DFT results

compound  symmetry  method  result
Rb2SnBr6  I4/m  r2SCAN+rVV10  mean net atomic charge of Rb from Bader analysis 0.87 e; mean net atomic charge of Sn from Bader analysis 1.80 e; mean net atomic charge of Br from Bader analysis -0.59 e
MgCuZn  P-4m2  DFT (r2SCAN)  mean net atomic charge of Mg from Bader analysis 1.55 e; mean net atomic charge of Cu from Bader analysis -0.84 e; mean net atomic charge of Zn from Bader analysis -0.71 e
CoMnTeO₆  P4₂nm, tetragonal  r2SCAN+U  mean net atomic charge of Co from Bader analysis 1.51 e; mean net atomic charge of Mn from Bader analysis 2.05 e; mean net atomic charge of Te from Bader analysis 3.42 e; mean net atomic charge of O from Bader analysis -1.16 e
Cs2TlYF6  Fm-3m  DFT (r2SCAN)  mean net atomic charge of Cs from Bader analysis 0.92 e; mean net atomic charge of Tl from Bader analysis 0.88 e; mean net atomic charge of Y from Bader analysis 2.35 e; mean net atomic charge of F from Bader analysis -0.85 e